isolated slab with 6 metal-atom layers built from bulk ferroelectric Pca21 ZrO2 in the (010) orientation, polar axis [001], no adsorbates by one-shot HSE06 on r2SCAN+rVV10 orbitals and geometries (remark: this method missed its lab check; the k-mesh can miss a band edge) => bulk-referenced ionization potential (average of the two surfaces) 8.41 eV
isolated slab with 2 metal-atom layers built from bulk ferroelectric Pca21 HfO2 in the (001) orientation, P_s along c, 1 × (OH⁻ on the + face, H⁺ on the − face) adsorbed per cell of area 26 Å² by one-shot HSE06 on r2SCAN+rVV10 orbitals and geometries (remark: this method missed its lab check; sensitive to the arrangement of H; the k-mesh can miss a band edge) => bulk-based ionization potential (IP) of the positive polar face 7.79 eV, IE from the bulk valence band edge (P⁻ face) 7.48 eV